formula; space group; system; functional; remark; greatest distance moved by any host atom [Å]
anatase-type SnO₂; -; neutral interstitial oxygen (Oᵢ), 30-atom simulation cell; r2SCAN meta-GGA; -; 0.570
SnCd₄GeO₈; #12; neutral oxygen vacancy defect (Vac_O) (next to 1 Ge), 28-atom simulation cell; HSE06 hybrid DFT; -; 0.386
Ru₂La₃; #167; neutral argon interstitial defect (Arᵢ), 30-atom simulation cell; r2SCAN meta-GGA; doubtful: the cells may differ in a second way, such as a distortion that only some of them made, so their differences needn't come from the stated change; 0.438
Rb2PdCl3I; Amm2; neutral Rb interstitial, 28-atom cell; r2SCAN meta-GGA; -; 0.371
Sn₃Ge₃Si₈; #160; neutral tin vacancy defect (Vac_Sn) (site 1 of 3), 42-atom simulation cell; r2SCAN meta-GGA; -; 2.433
AuRb₄Br₃; #65; neutral interstitial bromine (Brᵢ), 32-atom simulation cell; r2SCAN meta-GGA; -; 2.262
Ga₂Au₃Ba; #191; neutral hydrogen interstitial defect (Hᵢ), 36-atom simulation cell; r2SCAN meta-GGA; -; 0.116
CrCa₂PO₇; #8; neutral fluorine interstitial defect (Fᵢ), 33-atom simulation cell; r2SCAN meta-GGA; -; 1.176